Within DFT (r2SCAN), an O atom (bonded to 4 Zn; 3.58 Å from the defect) at interstitial H (charge +1; as a hydroxyl; nearest metals Zn at 2.4 Å, Zn at 2.4 Å, Zn at 2.5 Å, Zn at 2.5 Å and In at 3.0 Å) in amorphous In-Zn mixed oxide with a molar In-to-Zn ratio of 1:3 (remark: not checked against measurements; a learned potential made the glass; includes a lasting rearrangement of the glass; without the cell's charged background, about 0.2 eV higher per unit of positive charge; with the core hole its sign may differ) is found to have an initial-state contribution to the O 1s binding energy shift from the average over O atoms in the defect-free film of -0.03 eV and an initial-state O 1s core-level binding energy shift relative to the same atom in the defect-free structure of 0.18 eV.
Within DFT (r2SCAN), an O atom (bonded to 2 Ga and 1 Zn; 3.40 Å from the defect) at an O vacancy (charge +2; the missing O was bonded to 2 In and 1 Ga; nearest metals Ga at 2.4 Å, In at 2.4 Å, In at 2.4 Å, Zn at 3.0 Å and In at 3.6 Å) in amorphous In-Ga-Zn oxide (In:Ga:Zn = 1:2:1) (remark: not checked against measurements; a learned potential made the glass; without the cell's charged background, about 0.2 eV higher per unit of positive charge; with the core hole its sign may differ) is found to have an initial-state contribution to the O 1s binding energy shift from the average over O atoms in the defect-free film of 0.31 eV and an initial-state O 1s core-level binding energy shift relative to the same atom in the defect-free structure of 0.09 eV.
Within DFT (r2SCAN), an O atom (bonded to 3 In; 3.13 Å from the defect) at interstitial H (charge +1; as a hydroxyl; nearest metals In at 2.6 Å, In at 2.7 Å, In at 3.1 Å, In at 3.3 Å and In at 3.4 Å) in a-In2O3 (remark: not checked against measurements; a learned potential made the glass; includes a lasting rearrangement of the glass; without the cell's charged background, about 0.2 eV higher per unit of positive charge; with the core hole its sign may differ) is found to have an initial-state contribution to the O 1s binding energy shift from the average over O atoms in the defect-free film of -0.33 eV and an initial-state O 1s core-level binding energy shift relative to the same atom in the defect-free structure of 0.04 eV.
Within DFT (r2SCAN), an O atom (bonded to 1 Ga and 2 Zn; 2.84 Å from the defect) at interstitial H (charge -1; as H on metal; nearest metals Zn at 1.6 Å, Zn at 1.7 Å, Zn at 2.8 Å, Ga at 3.0 Å and Zn at 3.1 Å) in amorphous Ga-Zn oxide (Ga:Zn = 2:1) (remark: not checked against measurements; a learned potential made the glass; usually not the lowest form at this charge; without the cell's charged background, about 0.2 eV higher per unit of positive charge; with the core hole its sign may differ) is found to have an initial-state contribution to the O 1s binding energy shift from the average over O atoms in the defect-free film of -0.90 eV and an initial-state O 1s core-level binding energy shift relative to the same atom in the defect-free structure of -0.21 eV.
Within DFT (r2SCAN), an O atom (bonded to 1 In and 2 Ga; 2.31 Å from the defect) at an O vacancy holding two H (charge 0; as two H on metals; the missing O was bonded to 1 In and 2 Ga; nearest metals Ga at 2.0 Å, In at 2.0 Å, Ga at 2.4 Å, Ga at 3.0 Å and Ga at 3.2 Å) in amorphous In-Ga mixed oxide with a molar In-to-Ga ratio of 1:5 (remark: not checked against measurements; a learned potential made the glass; with the core hole its sign may differ) is found to have an initial-state contribution to the O 1s binding energy shift from the average over O atoms in the defect-free film of 0.46 eV and an initial-state O 1s core-level binding energy shift relative to the same atom in the defect-free structure of 0.47 eV.
An O atom (bonded to 3 In and 1 Zn; 3.66 Å from the defect) at an O vacancy holding two H (charge +2; as one H on metal and a hydroxyl; the missing O was bonded to 1 Ga and 2 Zn; nearest metals Ga at 1.9 Å, Zn at 2.0 Å, Zn at 2.5 Å, Ga at 3.3 Å and Zn at 3.4 Å) in amorphous In-Ga-Zn oxide (In:Ga:Zn = 1:1:2) was studied in DFT (r2SCAN) (remark: not checked against measurements; a learned potential made the glass; without the cell's charged background, about 0.2 eV higher per unit of positive charge; with the core hole its sign may differ), where its initial-state contribution to the O 1s binding energy shift from the average over O atoms in the defect-free film equals -0.24 eV and its initial-state O 1s core-level binding energy shift relative to the same atom in the defect-free structure equals 0.18 eV.
An O atom (bonded to 1 Ga and 2 Zn; 1.69 Å from the defect) at interstitial H (charge +1; as a hydroxyl; nearest metals Zn at 2.2 Å, Zn at 2.5 Å, Ga at 2.7 Å, Zn at 2.7 Å and Ga at 2.8 Å) in amorphous Ga-Zn oxide (Ga:Zn = 1:1) was studied in DFT (r2SCAN) (remark: not checked against measurements; a learned potential made the glass; includes a lasting rearrangement of the glass; without the cell's charged background, about 0.2 eV higher per unit of positive charge; with the core hole its sign may differ), where its initial-state contribution to the O 1s binding energy shift from the average over O atoms in the defect-free film equals 0.29 eV and its initial-state O 1s core-level binding energy shift relative to the same atom in the defect-free structure equals 0.79 eV.
An O atom (neighbours Zn at 1.92 Å (which has 4 O), Ga at 1.95 Å (4 O), In at 2.19 Å (5 O), In at 2.46 Å (6 O); 2.85 Å from the defect) at an O vacancy (charge 0; the missing O was bonded to 1 In and 2 Ga; nearest metals Ga at 1.6 Å, In at 1.7 Å, Ga at 2.2 Å, Zn at 2.9 Å and In at 3.1 Å) in amorphous In-Ga-Zn-O (In:Ga:Zn = 2:3:1) was studied in DFT (r2SCAN) (remark: not checked against measurements; a learned potential made the glass; with the core hole its sign may differ), where its initial-state contribution to the O 1s binding energy shift from the average over O atoms in the defect-free film equals 0.76 eV and its initial-state O 1s core-level binding energy shift relative to the same atom in the defect-free structure equals 0.38 eV.